{"compound": "low-cristobalite SiO2(101) (single-silanol coverage: 4.9 nm⁻²)", "system": "band of the antisymmetric C-H stretch of CH3 bonded to O (4 modes per cell) at the reacting site after the step O-Hf(OMe)3* + H2O → O-Hf(OH)(OMe)2* + MeOH (earlier: Hf(OMe)4 monomer binds at O-H and loses OMe as MeOH), in-plane cell area of 1.6 nm²", "method": "PBEsol", "remark": "such values missed their lab check in r2SCAN+rVV10; the product may have lower forms", "intensity-weighted average harmonic wavenumber [cm^-1]": 2987}
{"compound": "fully passivated Si(100)-2×1 with one NH2 on each dimer atom along one side of the row and one H on each along the other", "system": "band of the rock of CH3 bonded to C (mixed with the C-C stretch of CH3 bonded to C; the higher in wavenumber of 2 such; 2 modes per cell) at the reacting site after the step N-H* + Hf(NEtMe)4 → N-Hf(NEtMe)3* + HNEtMe, in-plane cell area of 1.2 nm²", "method": "PBEsol", "remark": "the product may have lower forms", "intensity-weighted average harmonic wavenumber [cm^-1]": 1041}